Simulation summary

Compound & Symmetry & Case & Theory & Result \\
\hline
WRu2Ni3Al4 & P4mm & +2% uniaxial strain along [110] & r²SCAN & volume 12.8 Å³ per atom \\
Ru4CoPtAl6 & P4/mmm & +1% biaxial strain in the (001) plane & GGA-PBEsol & average DOS within approximately ±0.4 eV of the Fermi level 0.627 states/eV per atom; strain energy 2.688 meV per atom; average in-plane normal stress (+ tensile, − compressive) 3.428 GPa \\